DFT results

Pd₇Sb (Fm3̄m, no. 225) by PBEsol => bulk modulus 193 GPa